First-principles data

Task: estimate the SCAN result for K2CdGeSeS3 (Cm) (remark: doubtful: it includes the strain energy of another functional's geometry).
Answer: alloy formation enthalpy from the I-42m parent compounds K2CdGeSe4 and K2CdGeS4 4.237 meV/atom